Calculated properties

PBEsol on HSE06 geometries predicts that an As vacancy (charge +1; 4.8 Å into the In0.5Ga0.5As from the interface; nearest its centre are In at 2.1 Å, In at 2.2 Å and Ga at 3.0 Å) in a stack of Al₂O₃/In₀.₅Ga₀.₅As(001) with the substrate ending in a cation plane (remark: atoms' shifts narrowly missed their lab check; one small model of the interface; the alloy is an ordered stand-in) has an initial-state As 3d binding-energy shift caused by the defect (one atom 4.4 Å from the defect's centre, the 3rd highest in value of 3 sorts there) of 0.05 eV, an initial-state As 3d binding-energy shift caused by the defect (one atom 4.4 Å from the defect's centre, the 2nd highest in value of 3 sorts there) of 0.11 eV and an initial-state As 3d binding-energy shift caused by the defect (one atom 4.4 Å from the defect's centre, the highest in value of 3 sorts there) of 0.28 eV.